Task: estimate the r2SCAN with hybrid band edges result for amorphous Ti0.9Si0.1O2 on 3C-SiC (remark: a learned potential made the glass; this method failed its lab check).
Answer: electron barrier height 0.934 eV and hole barrier height 1.845 eV

Task: estimate the r2SCAN+rVV10 with HSE06 band edges result for ZrO₂(101) (P4₂/nmc) covered by Co₂Al₉(101) (P2₁/c) (remark: this method failed a lab check: a barrier's change between two metals on one substrate).
Answer: n-type Schottky barrier height 1.60 eV and p-type Schottky barrier height 4.09 eV

Task: estimate the r2SCAN with HSE06 band edges result for PdSi on Si(111), with segregated Ca (remark: this method failed its lab check).
Answer: n-type Schottky barrier height 0.10 eV and p-type Schottky barrier height 1.01 eV

Task: estimate the r2SCAN+rVV10 with HSE06 band edges result for Fddd TiSi2(001) on P-3m1 CaMg2N2(0001) (remark: this method failed a lab check: a barrier's change between two metals on one substrate).
Answer: n-type Schottky barrier height 1.50 eV and p-type Schottky barrier height 1.81 eV

Task: estimate the r2SCAN with HSE06 band edges result for the CaSi₂–O-terminated diamond(111) interface (remark: this method failed its lab check).
Answer: n-type Schottky barrier height 2.47 eV and p-type Schottky barrier height 2.83 eV

Task: estimate the r2SCAN+rVV10 with HSE06 band edges result for P6/mmm TiB2(0001) on P42/nmc HfO2(001) (remark: this method failed a lab check: a barrier's change between two metals on one substrate).
Answer: n-type Schottky barrier height 1.07 eV and p-type Schottky barrier height 5.24 eV

Q: What does r2SCAN+rVV10 with HSE06 band edges give for As₂Te₃(001) (C2/m) covered by YNi₂(110) (Fd3̄m) (remark: this method failed a lab check: a barrier's change between two metals on one substrate)?
A: The n-type Schottky barrier height is 0.07 eV and the p-type Schottky barrier height is 0.60 eV.

Task: estimate the r2SCAN+rVV10 with HSE06 band edges result for Cu₃NbS₄(110) (P4̄3m) covered by Ta₃S₂(010) (Aem2) (remark: this method failed a lab check: a barrier's change between two metals on one substrate).
Answer: n-type Schottky barrier height 1.73 eV and p-type Schottky barrier height 0.84 eV

Task: estimate the r2SCAN+rVV10 with HSE06 band edges result for P63/mmc Ti2AlC(0001) on P63mc ZnO(10-10) (remark: this method failed a lab check: a barrier's change between two metals on one substrate).
Answer: n-type Schottky barrier height 0.02 eV and p-type Schottky barrier height 2.50 eV

Task: estimate the r2SCAN with HSE06 band edges result for the IrTe₂–6H-SiC(0001) interface (remark: this method failed its lab check).
Answer: n-type Schottky barrier height 1.05 eV and p-type Schottky barrier height 1.86 eV

Task: estimate the r2SCAN+rVV10 with HSE06 band edges result for Pnma NiGe(001) on Pca21 CoAsS(010) (remark: this method failed a lab check: a barrier's change between two metals on one substrate).
Answer: n-type Schottky barrier height 0.75 eV and p-type Schottky barrier height 1.03 eV

Q: What does r2SCAN+rVV10 with HSE06 band edges give for baddeleyite-structured HfO₂(001) with an Au(001) overlayer?
A: The n-type Schottky barrier height is 2.18 eV.
As measured, Au on HfO2 has a Schottky barrier for electrons of 3.7 eV (film, internal photoemission).

Q: What does r2SCAN with HSE06 band edges give for the Hf₅Si₃–Si(110) interface, with Bi segregated at the interface (remark: this method failed its lab check)?
A: The n-type Schottky barrier height is 0.60 eV and the p-type Schottky barrier height is 0.52 eV.

Task: estimate the r2SCAN+rVV10 with HSE06 band edges result for monolayer arsenene on a HfN(100) electrode (remark: the sheet didn't stay whole; this method failed a lab check: a barrier's change between two contacts, against spectra).
Answer: n-type Schottky barrier height 0.45 eV and p-type Schottky barrier height 1.655 eV

Q: What does r2SCAN+rVV10 with HSE06 band edges give for BiGaO₃(010) (Pcca) covered by RuB₂(001) (Pmmn) (remark: this method failed a lab check: a barrier's change between two metals on one substrate)?
A: The n-type Schottky barrier height is 0.30 eV and the p-type Schottky barrier height is 2.64 eV.

Task: estimate the r2SCAN+rVV10 with HSE06 band edges result for monolayer MoS2 on Pd(111) (remark: this method failed a lab check: a barrier's change between two contacts, against spectra).
Answer: n-type Schottky barrier height 0.918 eV and p-type Schottky barrier height 1.159 eV

Task: estimate the r2SCAN with hybrid band edges result for Ge covered by a-Y₂O₃ (remark: a learned potential made the glass; this method failed its lab check).
Answer: electron barrier height 2.409 eV and hole barrier height 2.436 eV

Q: What does DFT-r2SCAN give for P in place of Si at the interface of PdSi(001) on Si(111) (1.3×10¹⁴ per cm²) (remark: a nearly equal site gives another shift; an idealized interface; this method failed its lab check)?
A: The n-type Schottky barrier Φ_Bn is 0.57 eV and the p-type SBH is 0.21 eV.

Q: What does r2SCAN with HSE06 band edges give for the Zr₂Ag–BeTe(001) interface (remark: this method failed its lab check)?
A: The n-type Schottky barrier height is 1.24 eV and the p-type Schottky barrier height is 1.16 eV.

Task: estimate the r2SCAN+rVV10 with HSE06 band edges result for PtS₂(0001) (P3̄m1) covered by Zr₂InN(0001) (P6₃/mmc) (remark: this method failed a lab check: a barrier's change between two metals on one substrate).
Answer: n-type Schottky barrier height 0.85 eV and p-type Schottky barrier height 0.35 eV

Task: estimate the r2SCAN with HSE06 band edges result for the NbPd₃–diamond(110) interface (remark: this method failed its lab check).
Answer: n-type Schottky barrier height 4.29 eV and p-type Schottky barrier height 1.00 eV

Q: What does r2SCAN+rVV10 with HSE06 band edges give for KMgF₃(110) with a Cr(110) overlayer?
A: The n-type Schottky barrier height is 3.20 eV.

Q: What does r2SCAN+rVV10 with HSE06 band edges give for ScAl₃N₄(010) (Cm) [wurtzite (11-20)] covered by Os(101̄1) (P6₃/mmc) (remark: this method failed a lab check: a barrier's change between two metals on one substrate)?
A: The n-type Schottky barrier height is 2.63 eV and the p-type Schottky barrier height is 2.41 eV.

Q: What does r2SCAN+rVV10 with HSE06 band edges give for NaTaO₃(120) with a Pb(001) overlayer?
A: The n-type Schottky barrier height is -0.03 eV.

Q: What does r2SCAN with HSE06 band edges give for Gd5Si3 on InP(001) (remark: this method failed its lab check; 4f levels left out)?
A: The n-type Schottky barrier height is 0.19 eV and the p-type Schottky barrier height is 1.15 eV.

Task: estimate the r2SCAN+rVV10 with HSE06 band edges result for P4/mmm NbRu(101) on Pna21 ZnCl2(010) (remark: this method failed a lab check: a barrier's change between two metals on one substrate).
Answer: n-type Schottky barrier height 1.27 eV and p-type Schottky barrier height 4.30 eV

Q: What does r2SCAN+rVV10 with HSE06 band edges give for Ca-terminated CaTiO₃(010) with a NiAl(110) overlayer?
A: The n-type Schottky barrier height is 0.44 eV.

Q: What does r2SCAN with HSE06 band edges give for the Pt₂Si–Si(110) interface, with W segregated at the interface (remark: this method failed its lab check)?
A: The n-type Schottky barrier height is 0.70 eV and the p-type Schottky barrier height is 0.42 eV.

Q: What does r2SCAN with HSE06 band edges give for the ScRh₃–Ga₂AsP(001) interface (remark: this method failed its lab check)?
A: The n-type Schottky barrier height is 1.08 eV and the p-type Schottky barrier height is 0.72 eV.

Q: What does r2SCAN with HSE06 band edges give for the PtSn₂–c-BN(110) interface (remark: this method failed its lab check)?
A: The n-type Schottky barrier height is 2.18 eV and the p-type Schottky barrier height is 3.60 eV.

Task: estimate the r2SCAN+rVV10 with HSE06 band edges result for I4/mmm NbGa3(112) on P-1 HfZrO4(001) [baddeleyite (001)] (remark: this method failed a lab check: a barrier's change between two metals on one substrate).
Answer: n-type Schottky barrier height 1.50 eV and p-type Schottky barrier height 3.87 eV

Q: What does r2SCAN+rVV10 with HSE06 band edges give for ZnGa₂O₄(110) (Fd3̄m) covered by AlB₂(101̄1) (P6/mmm) (remark: this method failed a lab check: a barrier's change between two metals on one substrate)?
A: The n-type Schottky barrier height is 0.75 eV and the p-type Schottky barrier height is 3.67 eV.